Simulation summary

Within DFT (r2SCAN), Y4PdIn3 (P4/mmm) is found to have a wavelength of the reflectance dip of 630 nm and a reflectivity at the dip wavelength of 51 %.
Within DFT (r2SCAN), tetragonal intermetallic MoRhPd2 (No. 99) is found to have an E_f of -0.10 eV/atom.
CoC2N4H2 (Pnnm) was studied in DFT (r2SCAN), where its CBM effective mass equals 2.70 m_e.
Within DFT (r2SCAN), monoclinic Rb2AgF3 (rubidium silver fluoride) (No. 15) is found to have a splitting of the top two valence bands of 0.12 eV.
The 119Sn Mössbauer spectrum of Li4Cr3Sn2V3O16 (P1) was studied in DFT (r2SCAN), where its mean isomer shift δ with respect to CaSnO3 or SnO2 equals 0.25 mm/s.
Within DFT (r2SCAN), cubic intermetallic La5Rh3In2 (No. 199) is found to have a plasma frequency of 1.73 eV, a √⟨v_F²⟩ of 1.67 ×10⁵ m/s and a λ × ρ0 of 30.6 ×10⁻¹⁶ Ω m².
Within DFT (r2SCAN), orthorhombic intermetallic HfZr2Pd5 (No. 55) is found to have a hafnium 5d occupation number per atom of 2.8, a hafnium 5d band centre (filled states only, Fermi level at zero) of -2.91 eV, a zirconium 4d occupation number per atom of 2.9, a zirconium 4d band centre (filled states only, Fermi level at zero) of -2.82 eV, a palladium 4d occupation number per atom of 9.2 and a palladium 4d band centre (filled states only, Fermi level at zero) of -3.77 eV.
Within DFT (r2SCAN), monoclinic intermetallic NiAuBi3 (No. 12) is found to have a computed Eg^SOC of 0.00 eV.